First-principles data

The reaction Ge-H* + BuSH → Ge-SBu* + H2 (BuSH = butanethiol) on Si0.5Ge0.5(100), with OH on each dimer's Si and H on its Ge, on alternate sides of the row (1.22 nm² cell) was studied in r2SCAN+rVV10 (remark: one random arrangement of the alloy), where its H-H distance at the transition state (a bond that the reaction forms) equals 0.81 Å, its S-Ge distance at the transition state (a bond that the reaction forms) equals 3.31 Å, its Ge-H distance at the transition state (a bond that the reaction breaks) equals 2.05 Å, its S-H distance at the transition state (a bond that the reaction breaks) equals 2.14 Å and its lower bound on the transition state's imaginary frequency equals 721 cm-1.
Within r2SCAN+rVV10, the reaction H* + H* → H2(g) (recombinative desorption) at two neighbouring top atoms (Si-H and Si-H) on hydrogen-covered silicon (111) surface (1.15 nm² cell) is found to have a H-H distance at the transition state (a bond that the reaction forms) of 0.83 Å, a Si-H distance at the transition state (a bond that the reaction breaks, shorter of two) of 2.19 Å, a Si-H distance at the transition state (a bond that the reaction breaks, longer of two) of 2.19 Å and a lower bound on the transition state's imaginary frequency of 484 cm-1.
Within r2SCAN+rVV10, the reaction NH3(g) + H* → NH2* + H2(g) (exchange with a surface group; the molecule's H atom bonds to the surface group's H atom, and the rest of the molecule stays on the surface) at a surface Ga atom on H-precovered GaN(0001) (H on three top atoms in four, 1.05 nm² cell) is found to have a H-H distance at the transition state (a bond that the reaction forms) of 0.75 Å, a N-H distance at the transition state (a bond that the reaction breaks) of 2.59 Å, a Ga-H distance at the transition state (a bond that the reaction breaks) of 2.57 Å and a lower bound on the transition state's imaginary frequency of 121 cm-1.
The reaction H(g) + CH3* → CH2* + H2(g) (abstraction by a radical) at a surface Si atom at a step's edge on stepped 4H-SiC(000-1) surface with bilayer steps, H-terminated except at the reaction site (a neighbouring Si bears H, 2.62 nm² cell) was studied in r2SCAN+rVV10, where its H-H distance at the transition state (a bond that the reaction forms) equals 0.95 Å, its C-H distance at the transition state (a bond that the reaction breaks) equals 1.33 Å and its lower bound on the transition state's imaginary frequency equals 1117 cm-1.